{"formula": "SrCaHgP2", "sg": "Cmc21", "xc": "PBEsol", "transverse speed of sound in a polycrystal [km/s]": 2.452, "elastic Debye temperature [K]": 280.8}
{"formula": "2H-CuAlO2", "sg": "P63/mmc", "xc": "GW (G0W0 from PBE)", "calculated band gap [eV]": 3.19}
{"formula": "NbW3Si8", "sg": "Pmmm, No. 47", "xc": "r2SCAN", "energy of formation [eV/atom]": -0.34}
{"formula": "Y2Ag2Te", "sg": "P-6m2, No. 187", "xc": "r2SCAN", "calculated band gap [eV]": 0.00}